Task: estimate the r2SCAN with HSE06 band edges result for a CoSi/InAlAs2(110) stack (remark: this method failed a lab check: a barrier's change between two contacts on one III–V crystal; this method failed a lab check: a barrier's change between two nitrides or other such compounds on Si or Ge).
Answer: n-type SBH 0.446 eV and p-type SBH 0.915 eV

In experiments on Ga on GaAs, the Schottky barrier for electrons is 0.34 eV (single crystal, (110) face, 1e+17 carriers per cm³, n-type, metal deposited as preformed clusters, Fermi level below CBM, photoemission core-level shifts) and the Schottky barrier for holes is 0.56 eV (single crystal, (110) face, in situ cleaved, p-type, UPS).
Q: What does r2SCAN+rVV10 with HSE06 band edges give for Cmce Ga(001) on F-43m GaAs(110) (remark: this method failed a lab check: a barrier's change between two metals on one substrate)?
A: The n-type SBH is 0.883 eV and the p-type SBH is 0.423 eV.

Task: estimate the r2SCAN+rVV10 with HSE06 band edges result for AlTaO4(001) with a LaSe(100) overlayer (remark: this method failed a lab check: a barrier's change between two metals on one substrate).
Answer: n-type SBH 0.247 eV and p-type SBH 4.74 eV

Q: What does r2SCAN+rVV10 with HSE06 band edges give for AgInTe2(110) with a Pa(101) overlayer (remark: this method failed a lab check: a barrier's change between two metals on one substrate)?
A: The n-type SBH is -0.0844 eV and the p-type SBH is 0.881 eV.

Q: What does r2SCAN+rVV10 with HSE06 band edges give for SrMg2N2(10-11) with a NbSb2(20-1) overlayer, lattice match 2 (remark: this method failed a lab check: a barrier's change between two metals on one substrate)?
A: The n-type SBH is 2.07 eV and the p-type SBH is 0.873 eV.

Task: estimate the r2SCAN+rVV10 with HSE06 band edges result for Ta3N5(001) with a Nb5Si3(101) overlayer (remark: this method failed a lab check: a barrier's change between two metals on one substrate).
Answer: n-type SBH 0.278 eV and p-type SBH 1.96 eV

Q: What does r2SCAN+rVV10 with HSE06 band edges give for Fm-3m TiN(100) on Fm-3m GeTe(100) (remark: this method failed a lab check: a barrier's change between two metals on one substrate)?
A: The n-type SBH is -0.0852 eV and the p-type SBH is 0.367 eV.

Task: estimate the r2SCAN+rVV10 with HSE06 band edges result for HfSiO4(110) with a TiW(100) [bcc (100)] overlayer, lattice match 2 (remark: this method failed a lab check: a barrier's change between two metals on one substrate).
Answer: n-type SBH 1.92 eV and p-type SBH 5.37 eV